DFT results

Compound, Symmetry, System, Method, Remark, Result
near-interface V_O–N defect in the m-HfO2(001)/a-SiO2 stack, -, 0.7 Å into the monoclinic HfO2 from interface 1, HSE06, one site in one model; shallow levels aren't counted; includes a wider rearrangement of the stack; probably a metastable form; a more oxidized form may be more stable, stable charge with the Fermi level at the CBM of monoclinic HfO2 -1 e
monoclinic zirconia, -, "substitutional Ga on the Zr site complexed with substitutional Si on the Zr site, charge 0, spin 1/2, about C1 symmetry", HSE06, "a lower, rearranged state exists", total gallium spin population 0.00 electrons; total oxygen spin population 1.03 electrons; total silicon spin population -0.01 electrons; total zirconium spin population -0.02 electrons
step in which adsorbed CHCCCHCHO and adsorbed O react to give adsorbed CHCCCHCO and adsorbed OH on Rh(100), -, -, RPBE//rev-vdW-DF2, -, activation barrier from reactants adsorbed at infinite separation 1.28 eV
β-gallium oxide, C2/m, "substitutional K on the Ga site, charge +1, spin 3/2, on the Ga site with 4 O at a mean 1.84 Å, about C1 symmetry, nucleus: O with 2 Ga at 1.98 to 1.99 Å and 1 K at 2.22 Å, with the most spin", HSE06, "a lower, rearranged state exists", smallest-magnitude principal value of the ¹⁷O hyperfine tensor 26.8 MHz; intermediate-magnitude principal value of the ¹⁷O hyperfine tensor 27.3 MHz; principal component of A(¹⁷O) with the largest absolute value -104 MHz; core-polarization contribution to the ¹⁷O isotropic hyperfine coupling constant 37.6 MHz
amorphous In-Ga-Zn oxide (In:Ga:Zn = 1:3:2), -, "O atom (bonded to 2 Ga and 1 Zn; 3.86 Å from the defect) at an O vacancy with one H 2.5 Å away (charge -1; as H on metal; the missing O was bonded to 2 In, 1 Ga and 1 Zn; the metals nearest to the vacant site are In at 1.8 Å, In at 1.9 Å, Ga at 2.3 Å, Zn at 2.5 Å and Zn at 3.7 Å)", r2SCAN, "not checked against measurements; a learned potential made the glass; metals trap two of the electrons, and in HSE06 such forms are almost never as stable as charge +1; without the cell's charged background, about 0.2 eV higher per unit of positive charge; with the core hole its sign may differ", "O 1s binding energy shift in the initial-state approximation, relative to the O mean in the pristine film -0.34 eV; initial-state ΔBE(O 1s) vs. the same atom without the defect 0.01 eV"
CH2OH* dissociation to CH2* and OH* on the Si termination of ZrSi2(021) (c < a < b setting), -, -, r²SCAN+rVV10//rev-vdW-DF2, the same calculation in rev-vdW-DF2 missed its lab check, reaction barrier measured from the adsorbed reactant 1.16 eV
ferroelectric orthorhombic hafnium oxide, -, "substitutional F on the O site complexed with substitutional Y on the Hf site, charge +1, spin 1/2, on the O site with 3 Hf at a mean 2.10 Å, about C1 symmetry, nucleus: O with 3 Hf at 2.09 to 2.17 Å, 2.7 Å from the atom with the most spin", r²SCAN on HSE06 geometries, the electron may be partly the host's own, oxygen-17 quadrupole coupling constant (QCC) 0.90 MHz; spin-up minus spin-down electron count in the atom's Voronoi cell 0.060 electrons
amorphous Ga-Zn oxide (Ga:Zn = 1:1), -, "O atom (bonded to 2 Ga and 1 Zn; 2.75 Å from the defect) at interstitial H (charge +1; as a hydroxyl; nearest metals Zn at 2.3 Å, Ga at 2.6 Å, Ga at 2.6 Å, Zn at 2.6 Å and Zn at 2.7 Å)", LAK on r²SCAN geometries, such values missed their lab check; a learned potential made the glass, C_Q(¹⁷O) 3.53 MHz
α-cristobalite SiO2(101) surface with 4.9 single silanol groups per nm², -, "band of the wag of CH2 bonded to two C (mixed with the bend of CH bonded to two C and Ir; C-C stretch of CH2 bonded to two C; the higher in wavenumber of 2 such; one mode per cell) at the reacting site after the step O-H* + Ir(MeCp)(chd) → O-Ir(chd)* + MeCpH (chd = 1,3-cyclohexadiene), 1.6 nm² cell", PBEsol, such values missed their lab check in r2SCAN+rVV10; the product may have lower forms, wave number (harmonic) 1304 cm⁻¹
zinc blende Si0.5Ge0.5, F-43m, "substitutional Ag on the Si site, an ordered alloy, charge -1, spin 1, about C3v symmetry, nucleus: Si with 4 Ge at 2.39 to 2.41 Å, 3.9 Å from the atom with the most spin, mean of 6 alike", r²SCAN on HSE06 geometries, the ground state is unsure; the isotropic part lacks core polarization, A_iso(²⁹Si) -7.72 MHz; anisotropic HF interaction constant b for ²⁹Si (defined by A∥ = a + 2b) -1.92 MHz
niobium, Im-3m, "interstitial-interstitial H–O complex, 108-site supercell, 3.74 Å apart, sharing 1 host neighbour, H beside 4 Nb, O beside 6 Nb", r2SCAN, not checked against measurements, "E_bind (> 0 attractive, < 0 repulsive) 0.010 eV"
ordered Hf0.5Zr0.5O2, Pc, "substitutional Mn on the Hf site, polar orthorhombic phase, Hf and Zr in alternate (001) planes, charge +1, spin 2, about C1 symmetry, nucleus: Mn with 6 O at 1.87 to 1.99 Å, part of the defect and with the most spin", DD-PBE0 on HSE06 geometries, not checked against measurements; a state with opposed spins is lower; the ground state is unsure, ⁵⁵Mn quadrupole coupling constant C_Q -10.0 MHz
β-Si3N4(0001) with NH2 and NH coverages of 6.0 and 6.0 nm⁻², -, "etch step (*N)SnF3 + HF(g) + H2O(g) → *NH + H2O(g) + SnF4(g) (HF breaking the last Sn-N back bond, with H2O as the proton's relay; once the site has reacted with 2 HF; Sn in place of the reacting Si atom; the site also has a dative bond to *NH; the site also has a dative bond to *NH2), 1.50 nm² cell", RPBE//r²SCAN+rVV10, r2SCAN+rVV10 missed its lab check on barriers; a higher saddle may lie on the way; a proton is already shared or passed in the adsorbed state; the saddle covers only part of the step, activation energy from the adsorbed state 1.65 eV
oxygen vacancy with incorporated nitrogen near the interface between amorphous HfO2 and the amorphous InGa3Zn2O8 beneath it, -, 1.4 Å into the amorphous InGa3Zn2O8 from interface 1, TASK, one site in one model; the glass itself may hold the carrier; the passivant doesn't stay bonded at the defect; includes a wider rearrangement of the stack; its depth differs with its charge; the same calculation in HSE06 missed its lab check, (+4/+1) charge transition level above the a-InGa3Zn2O8 VBM 1.76 eV
amorphous In-Zn oxide (In:Zn = 1:1), -, "O atom (bonded to 2 In and 1 Zn; to 3 In and 1 Zn without the defect; 3.34 Å from the defect) at interstitial H (charge -1; as a hydroxyl; nearest metals Zn at 2.3 Å, Zn at 2.5 Å, In at 2.8 Å, Zn at 3.3 Å and In at 3.3 Å)", HSE06 on r²SCAN geometries, "such values missed their lab check; a learned potential made the glass; it may ionize in a larger cell; metals trap two of the electrons, and in HSE06 such forms are almost never as stable as charge +1", C_Q(¹⁷O) 4.22 MHz
polar orthorhombic (Pca21) ZrO2 with Ga on 12.5% of the cation sites and compensating vacancies on 3.12% of the O sites, -, "(111) film at 0% biaxial strain, one quasi-random Zr28Ga4O62 cell", r²SCAN+rVV10, not checked against measurements; the polar phase is strongly distorted, a-axis lattice parameter 5.262 Å; cell length b 5.027 Å; lattice constant c 5.096 Å
reaction Hf(N(CH3)2)3(NH2)(Cp)* → Hf(N(CH3)2)3Cp(NH)* + H* on Hf/N-terminated HfN(100), -, -, harmonic transition-state theory on optB88-vdW//rev-vdW-DF2, "the same calculation in rev-vdW-DF2 missed its lab check on barriers; only an estimate, as no saddle converged", "log₁₀ of the forward rate constant k_f (s⁻¹) at 200 °C 2.1; log₁₀ of the forward rate constant k_f (s⁻¹) at 300 °C 3.9; log₁₀ of the forward rate constant k_f (s⁻¹) at 400 °C 5.2; log10 of the reverse rate constant in s⁻¹ at 300 °C, per site at unit coverages -5.9"
rhombohedral bismuth selenide, R-3m, interstitial H atom, r²SCAN+rVV10, -, Bader charge of the H atom in charge state +1 0.08 e
"Si(100)-(2×1), with one H on each dimer atom", -, "C atom (in C5H3F6O2; bonded to 3 F and C; one of 2 alike) of reacted hexafluoroacetylacetone (enol) (turned into C5H3F6O2 (with H from the slab, on Si)), coverage 0.85 per nm²", r²SCAN ΔSCF on r²SCAN+rVV10 geometries, not checked against measurements; other products may be lower, "core-level shift of C 1s with respect to the C bonded to 3 F and C in gaseous hexafluoroacetylacetone, averaged over 2 such atoms -1.92 eV; initial-state part of the C 1s shift (relative to C bonded to 3 F and C in gaseous Hhfac, a mean over 2 such atoms) -0.93 eV; final-state (screening) part of the C 1s shift (relative to C bonded to 3 F and C in gaseous Hhfac, a mean over 2 such atoms) -0.99 eV"
4H-SiC, P63mc, "As on Si's site next to C on Si's site, 4H polytype, charge +1, on the Si site with 4 C at 1.88 to 1.89 Å", r2SCAN, -, net atomic charge from Bader analysis for one C atom 1.0 Å from the center of the defect -1.53 e; net atomic charge from Bader analysis for one C atom 1.5 Å from the center of the defect 0.10 e; 2-atom average of the C net atomic charge (Bader) at 2.3 Å from the defect center -2.00 e; 2-atom average of the C net atomic charge (Bader) at 2.5 Å from the defect center -2.25 e; 2-atom average of the Si net atomic charge (Bader) at 2.6 Å from the defect center 2.71 e; net atomic charge from Bader analysis for one Si atom 2.7 Å from the center of the defect 2.72 e
wurtzite CdS (P63mc) with In on 6.25% of the Cd sites (1.2×10²¹ cm⁻³), -, "periodic array of neutral dopants, at the undoped r2SCAN+rVV10 lattice", r2SCAN, the same calculation in HSE06 missed its lab check, spin–orbit coupling (SOC) correction to the optical mass for rigid-band filling of the pure host to the same electron density 0.0 %
"P21/c HfO2 with 12.5% of the cations replaced by Sc, charge-balanced by O vacancies at 3.12% site concentration", -, "clamped to the polar phase's (001) plane at 0% biaxial strain, in its own lowest orientation, one quasi-random Hf28Sc4O62 cell", r2SCAN, not checked against measurements, total energy difference with respect to the Pca2_1 ferroelectric film -48.6 meV per formula unit
hydroxylated (0001) surface of α-Al2O3 with OH coverages of 5.1 nm⁻² (terminal) and 5.1 nm⁻² (bridging), -, "surface O atom (bonded to 2 H and Al; donating an H bond to O; 0.3 Å below the adsorbate-free surface's top heavy atom) beside reacted SiMe3Cl (split into C3H9Si (on O) and Cl (on Al)), coverage 0.73 per nm²", HSE06 ΔSCF on r²SCAN+rVV10 geometries, "its lab check passed, but had no case like this; other products may be lower", BE(O 1s) relative to E_vac of the surface prior to adsorption (single-line experimental calibration) 539.48 eV; O 1s binding energy shift relative to the substrate peak 2.99 eV
amorphous In-Ga-Zn oxide (In:Ga:Zn = 10:1:1), -, "O atom (bonded to 2 In and 1 Ga; 2.68 Å from the defect) at interstitial H (charge -1; as H on metal; nearest metals In at 1.8 Å, Zn at 2.7 Å, In at 2.9 Å, In at 3.3 Å and Ga at 3.3 Å)", LAK on r²SCAN geometries, such values missed their lab check; a learned potential made the glass; the structure isn't a minimum in HSE06; usually not the lowest form at this charge, C_Q(¹⁷O) 3.45 MHz